{"compound": "process GeH3(NCO)(g) + e⁻ → GeH2(NCO)(g) + H⁺(g) + 2e⁻", "method": "ωB97M-V//ωB97X-D3(BJ)", "remark": "not checked against measurements", "thermochemical threshold energy at 0 K [eV]": 16.94}
{"compound": "amorphous InGaZnO4 with one O atom replaced by N", "system": "at an O site originally bonded to Ga at 1.81 Å, Zn at 2.00 Å, In at 2.10 Å", "method": "hybrid DFT (HSE06)", "remark": "a learned potential made the glass; not checked against measurements, and a related check on crystals missed; the RPA puts such levels lower in energy; one site in one model", "transition level below conduction band (+1/-1) [eV]": 0.71}
{"compound": "gas-phase reaction SiI2(CH3)2 → SiI2CH2 + CH4", "method": "transition-state theory on r2SCAN-D4//PBE0-D3(BJ) with Lindemann falloff", "remark": "the same calculation in ωB97M-V missed its lab check on main-group rates", "log10 of the rate constant in s⁻¹ (300 °C, in 100 Pa of N2)": -19.8}
{"compound": "gas-phase reaction CH3C(CH3)C(CH3)CH3 → dmbd + H2", "system": "dmbd: 2,3-dimethylbutadiene", "method": "ωB97M-V//PBE0-D3(BJ) in PySCF", "remark": "not checked against measurements", "reaction enthalpy at 298 K [kJ/mol]": 117.2}
{"compound": "amorphous In-Ga-Zn-O (In:Ga:Zn = 2:3:1)", "system": "Ga atom (bonded to 5 O; 3.37 Å from the defect) at an O vacancy holding one H (charge -1; as H on metal; the missing O was bonded to 2 In and 1 Ga; nearest metals Ga at 1.8 Å, In at 2.2 Å, In at 2.2 Å, Ga at 3.4 Å and In at 3.5 Å)", "method": "HSE06 on r2SCAN geometries", "remark": "such values missed their lab check; a learned potential made the glass; it may ionize in a larger cell; metals trap two of the electrons, and in HSE06 such forms are almost never as stable as charge +1; includes a lasting rearrangement of the glass", "quadrupole coupling C_Q of ⁷¹Ga [MHz]": 9.7}
{"compound": "La-doped rutile TiO2 with 1 La replacing Ti and 1 interstitial Li per 8 formula units", "system": "lowest arrangement found, stress-free, space group P1, the ideal rutile cell's axes a ≤ b", "method": "DFT-LDA", "remark": "not checked against measurements; the rutile cell is partly reconstructed; the cell is polar, so this may be a frozen ferroelectric's response; undoped rutile TiO2 comes out much too soft; includes local shifts around the defects", "ionic polarization from formal charges [μC/cm²]": 22.2}
{"compound": "beta-Ga2O3", "system": "complex formed by a C dopant on an O site and a Mg dopant on a Ga site (C(O)–Mg(Ga)), in its lowest form at each charge", "method": "DFT (r2SCAN)", "remark": "the pair may not be bound; its two charges lie on unlike sites or axes; not checked against measurements", "transition level above valence band (0/-1) [eV]": 2.49, "pressure coefficient of the transition level's height above the valence band (0/-1) [meV/GPa]": 20, "pressure coefficient of the transition level's depth below the conduction band (0/-1) [meV/GPa]": 25}
{"compound": "amorphous gallium-zinc oxide (5:1 Ga:Zn)", "system": "Ga atom (neighbours O at 1.80, 1.88 and 1.88 Å; nearest metal Ga at 2.67 Å; 1.84 Å from the defect) with the most spin in its sphere at an O vacancy holding one H (charge 0; as H on metal; the missing O was bonded to 3 Ga; nearest metals Ga at 1.5 Å, Ga at 1.8 Å, Ga at 2.1 Å, Ga at 3.2 Å and Ga at 3.7 Å)", "method": "DFT (r2SCAN)", "remark": "a learned potential made the glass; this form is never the stable one in HSE06", "net s spin on the atom (in its PAW sphere) [electrons]": 0.083, "net p spin on the atom (in its PAW sphere) [electrons]": 0.107, "net d spin on the atom (in its PAW sphere) [electrons]": 0.011}
{"compound": "elementary step CH2CHC(O)CHCHCCH* + O* → CHCHC(O)CHCHCCH* + OH* on Mo(110)", "method": "harmonic transition-state theory on r2SCAN+rVV10//rev-vdW-DF2", "remark": "the same calculation in rev-vdW-DF2 missed its lab check on barriers", "log10 of the forward rate constant in s⁻¹ (200 °C, per site at unit coverages)": -2.2, "log10 of the forward rate constant in s⁻¹ (300 °C, per site at unit coverages)": 0.4, "log10 of the forward rate constant in s⁻¹ (400 °C, per site at unit coverages)": 2.3, "log10 of the backward rate constant in s⁻¹ (300 °C, per site at unit coverages)": 5.0}
{"compound": "NiSi2", "space_group": "Fm-3m", "system": "unsupported (111) film with a thickness of 0.62 nm, made, 6 atomic layers, both faces Si-terminated and cut 0.78 Å above the next Ni layer, with 8 H atoms/nm² adsorbed in an ordered layer on the top face, 300 K, current along [1-21]", "method": "PBEsol on rescaled r2SCAN geometries", "remark": "not checked against measurements; for the clean film: a slightly lower magnetic state may exist", "ratio to the clean film's ballistic conductance (along the same crystal direction)": 0.942}
{"compound": "a-WO3 surface (4.1 OH nm⁻²) representing the native oxide of tungsten", "system": "reaction Ru(tmm)(CO)3 → Ru(tmm)(CO)2* + CO (Ru(tmm)(CO)3 = tricarbonyl(trimethylenemethane)ruthenium) at a full inhibitor layer of trimethoxy(propyl)silane (bound by Si(nPr)(OMe)3 + H* → SiC5H13O2* + CH4O; 2.0 per nm²), 1.46 nm² cell", "method": "HSE06-D3(BJ)//r2SCAN+rVV10", "remark": "not checked against measurements; one patch of a glass that a learned potential made", "reaction energy (from the separated reactants to the adsorbed products) [eV]": 1.39, "reaction energy (from the separated reactants to the separated products) [eV]": 1.39}
{"compound": "isolated slab of 6 cation layers cleaved from bulk rutile TiO2 (P42/mnm) along the (100) plane", "system": "2×2 cell, with 3 HCl taken up on each face per 54 Å² cell", "method": "r2SCAN+rVV10", "remark": "not checked against measurements; sensitive to the arrangement of H", "mean bond length of O bound to 3 cations (at the face with the lower vacuum level) [Å]": 1.97, "mean Bader charge of O bound to 3 cations (at the face with the lower vacuum level) [e]": -1.18, "mean bond length of OH bound to 2 cations (at the face with the lower vacuum level) [Å]": 1.95, "mean Bader charge of OH bound to 2 cations (at the face with the lower vacuum level) [e]": -0.57, "mean bond length of H2O bound to 1 cation (at the face with the lower vacuum level) [Å]": 2.09, "mean Bader charge of H2O bound to 1 cation (at the face with the lower vacuum level) [e]": 0.05}
{"compound": "HfBr4 adsorbed on bare W(110)", "system": "coverage 0.88 per nm², intact", "method": "r2SCAN+rVV10", "remark": "at best metastable, as a reacted form is lower in r2SCAN+rVV10", "net Bader charge on the adsorbate [e]": -0.75, "work function change on adsorption [eV]": -0.54}
{"compound": "Ge", "space_group": "Fd-3m", "system": "slip by 1/2[110] on (001), between atomic planes 1.42 Å apart", "method": "PBEsol on r2SCAN geometries", "remark": "not checked against measurements", "unstable stacking fault energy (relaxed only along the normal) [mJ/m²]": 1683}
{"compound": "gas-phase reaction Zn(NMe2)(OiPr) → Zn(OiPr) + NMe2", "method": "a collision-limit estimate on ωB97M-V//PBE0-D3(BJ)", "remark": "not checked against measurements", "log10 of an upper bound on the high-pressure rate constant in s⁻¹ (200 °C)": -12.0, "log10 of an upper bound on the high-pressure rate constant in s⁻¹ (300 °C)": -6.6, "log10 of an upper bound on the high-pressure rate constant in s⁻¹ (400 °C)": -2.8}
{"compound": "MoNF4* dissociation to MoF4* and N* on β-Mo2N(001) (Mo/N termination)", "method": "RPBE//rev-vdW-DF2", "remark": "this method puts whole depositions too far uphill", "reaction energy (each species adsorbed separately) [eV]": -0.04}
{"compound": "monoclinic (P21/c) Hf0.5Zr0.5O2 with Ga on 6.25% of the cation sites and compensating vacancies on 1.56% of the O sites", "system": "clamped to the polar phase's (111) plane at -2% biaxial strain, in its own lowest orientation, one quasi-random Hf15Zr15Ga2O63 cell", "method": "DFT (r2SCAN)", "remark": "not checked against measurements; the monoclinic phase is strongly distorted", "shortest edge of the pseudocubic cell [Å]": 5.045, "middle edge of the pseudocubic cell [Å]": 5.169, "longest edge of the pseudocubic cell [Å]": 5.347}
{"compound": "bare Ir(111)", "system": "reaction H2O → OH* + H* (dissociative adsorption), 1.02 nm² cell", "method": "transition-state theory on RPBE//r2SCAN+rVV10", "remark": "r2SCAN+rVV10 missed its lab check on barriers", "log10 of the rate of crossing the barrier in s⁻¹ (from the gas at 1 Torr, per free site, 100 °C)": -8.1, "log10 of the rate of crossing the barrier in s⁻¹ (from the gas at 1 Torr, per free site, 200 °C)": -5.9, "log10 of the rate of crossing the barrier in s⁻¹ (from the gas at 1 Torr, per free site, 300 °C)": -4.5, "log10 of the rate of crossing the barrier in s⁻¹ (from the gas at 1 Torr, per free site, 400 °C)": -3.4}
{"compound": "HfO2", "space_group": "Pca21", "system": "S dopant on an O site (S(O)), on the 4a site with 3 Hf + 1 O neighbours at a mean 2.21 Å", "method": "DFT (r2SCAN)", "Bader charge of the S atom (defect charge +4) [e]": 1.12, "Bader charge of the S atom (defect charge +2) [e]": -0.12, "Bader charge of the S atom (defect charge 0) [e]": -1.15}
{"compound": "gaseous WH2Cl⁻", "system": "quintet, anion of: chlorodihydridotungsten", "method": "ωB97X-D3(BJ)", "Hirshfeld charge on the W atom [e]": -0.16, "Hirshfeld charge on each H atom [e]": -0.21, "Hirshfeld charge on the Cl atom [e]": -0.42, "Hirshfeld spin population on the W atom": 3.75, "Hirshfeld spin population on each H atom": 0.07, "Hirshfeld spin population on the Cl atom": 0.12}
{"compound": "CH3C(ads) → CH2C(ads) + H(ads) on Ni-terminated δ-Ni2Si(100) (axes b < a < c)", "method": "r2SCAN+rVV10//rev-vdW-DF2", "remark": "the same calculation in rev-vdW-DF2 missed its lab check", "activation barrier from the adsorbed reactant [eV]": 0.46}
{"compound": "Pt(111) + 8.4 F nm⁻² (terrace)", "system": "etch step *PtF4 + *F → PtF5(g) (the Pt is an adatom, and takes F from the terrace), 1.07 nm² cell", "method": "r2SCAN+rVV10", "remark": "its electronic state is in doubt; the open-shell product is less sure", "zero-point correction to the reaction energy (to the separated products) [eV]": -0.01}
{"compound": "the aqueous cleavage of the Si-N bond of Si(NH2)2F-N(SiH3)2 (a cluster model of silicon nitride) by water (helped by H3PO4)", "system": "3 further explicit waters, etchant at 1 mol/L, associative path", "method": "PBE0-D3(BJ)/SMD//B3LYP-D4", "remark": "this method missed its lab check", "Gibbs energy of the product complex relative to the separated reactants (25 °C) [kJ/mol]": -82.7}
{"compound": "SiO2 on strained Si0.5Ge0.5(001) lattice-matched in plane to Si", "system": "Ge atom (bonded to 1 B at 2.08 Å, 2 Si at 2.43 to 2.44 Å and 1 Ge at 2.45 Å; bonded to the added B; 2.0 Å into the Si0.5Ge0.5 from the interface) at a Si dangling bond (backed by two Si and one Ge, a centre of the Pb family) with B in place of the Si (charge 0; 1.2 Å into the Si0.5Ge0.5 from the interface) in a stack", "method": "r2SCAN ΔSCF on HSE06 geometries", "remark": "atoms' shifts narrowly missed their lab check; one small model of the interface; the alloy is an ordered stand-in", "core-level Ge 2p binding-energy shift (relative to the same atom without the defect) [eV]": -0.06}